G₀W₀@r²SCAN gives MgSn2O5 in Cmcm a calculated smallest vertical QP gap minus fundamental QP gap (G₀W₀ without e–h interaction) of 0.16 eV.
G₀W₀@r²SCAN predicts that CsSnSbTe3 in P21/m has a calculated smallest vertical QP gap minus fundamental QP gap (G₀W₀ without e–h interaction) of 0.04 eV.
G₀W₀@r²SCAN predicts that α-SrSiO3 has a calculated smallest vertical QP gap minus fundamental QP gap (G₀W₀ without e–h interaction) of 0.06 eV.
G₀W₀@r²SCAN gives Mg2GaSbN4 in Pc a calculated smallest vertical QP gap minus fundamental QP gap (G₀W₀ without e–h interaction) of 0.00 eV.